First-principles data

[Zr(HPO4)(OH)2(H2O)3] in aqueous solution, pentagonal bipyramidal, singlet, ligand bound by 2 phosphoryl O, protonated at phosphoryl O; ligand, in any protonation state: phosphate / B3LYP-D4/C-PCM with no outer waters / bond length from Zr to the ligand's phosphoryl O: 2.201 Å / shortest bond length from Zr to hydroxide: 1.987 Å / longest bond length from Zr to hydroxide: 2.026 Å / shortest bond length from Zr to water: 2.315 Å / longest bond length from Zr to water: 2.336 Å